First-principles data

an isolated slab with 5 metal-atom layers built from bulk ferroelectric Pca21 HfO2 in the (111) orientation (c as the polar axis, biaxial strain of -1.5%, no adsorbates) was studied in r2SCAN+rVV10 (remark: not checked against measurements), where its xx component of the bulk stress tensor at equal strain (x along the 7.00 Å in-plane cell vector, positive for tension) equals -6.48 GPa, its in-plane σ_bulk perpendicular to the 7.00 Å cell edge at the same strain (σ > 0 in tension) equals -7.35 GPa and its bulk shear stress magnitude τ at the same strain (in-plane, along the 7.00 Å cell edge) equals 0.57 GPa.
Within r2SCAN+rVV10, a freestanding (111)-oriented film of cubic ZrO2 (P-43m, 5 cation layers thick) (at -3% biaxial strain, bare, held to its symmetry) (remark: not checked against measurements) is found to have a xx component of the bulk stress tensor at equal strain (x along the 7.00 Å in-plane cell vector, positive for tension) of -7.87 GPa, an in-plane σ_bulk perpendicular to the 7.00 Å cell edge at the same strain (σ > 0 in tension) of -7.88 GPa and a bulk shear stress magnitude τ at the same strain (in-plane, along the 7.00 Å cell edge) of 0.02 GPa.